{"formula": "H interstitial near the SiO2/GaN(1-100) interface", "case": "3.3 Å into the amorphous SiO2 from interface 1, bonded to 1 O at charge +1, bonded to 1 Si at charge -1", "xc": "HSE06 hybrid DFT", "remark": "one site in one model; its depth differs with its charge", "net spin polarization N↑ − N↓ in charge state +1 [μ_B]": 0.00, "minimum bond length at the H atom (H–O bond), charge state +1 [Å]": 0.976, "IAO charge of the H atom, charge state +1 [e]": 0.43}
{"formula": "reaction TiCpCl3* → TiCl3* + (Cp)* on Si-terminated C54-TiSi2(111) precovered with 7.3 CH3 per nm²", "case": "1.36 nm² cell", "xc": "optB88-vdW//rev-vdW-DF2", "remark": "the same calculation in rev-vdW-DF2 missed its lab check on clean surfaces' barriers; the surface itself rearranges; counts from the reactant's rearranged layer; the top may be too high, as its layer is in a higher form than the reactant's; may include a further rebuilding of the surface; only an estimate, as no saddle converged", "E_TS relative to the gas-phase reactant [eV]": 2.33, "transition-state destabilization relative to the clean surface, both energies referenced to the gas (positive = less stable) [eV]": 1.99}